Calculated properties

Q: What does a mean-field microkinetic model on RPBE//rev-vdW-DF2 (worse than guessing on published processes) give for thermal atomic layer deposition of Rh on Rh(211) using [RhCl(PF3)2]2, O3 and H2, pulsed in that order (doses: 10 Pa for 2 s then 100 Pa for 10 s then 100 Pa for 10 s, with 5 s purges) (remark: this model missed its lab check; every site acts as a step edge in the model; unlimited, CVD-like growth from an endless supply of gas; the outcome rests on a by-product's vapour pressure, which is very unsure)?
A: The net number of Rh atoms deposited per unit area per cycle at 400 °C is 22 atoms/nm².